Calculations on nitrogen at the sulfur position neighboring tantalum at the molybdenum position in 2H-MoS2 [#194] (2H polytype, experimental lattice constants, charge state 0) with r2SCAN (remark: such values missed their lab check, which had only other elements) yield an initial-state Mo 3d BE shift vs. the perfect crystal (avg. of 2 atoms, 2.4 Å from defect center) of -0.08 eV, an initial-state chemical shift of the sulfur 2p binding energy for one atom 2.4 Å from the centre of the defect, referenced to the perfect lattice of -0.50 eV, an initial-state S 2p BE shift vs. the perfect crystal (avg. of 2 atoms, 2.7 Å from defect center) of -0.31 eV, an initial-state S 2p BE shift vs. the perfect crystal (avg. of 2 atoms, 3.2 Å from defect center) of -0.34 eV, an initial-state Mo 3d BE shift vs. the perfect crystal (avg. of 2 atoms, 3.4 Å from defect center) of -0.14 eV and an initial-state S 2p BE shift vs. the perfect crystal (avg. of 2 atoms, 3.4 Å from defect center) of -0.15 eV.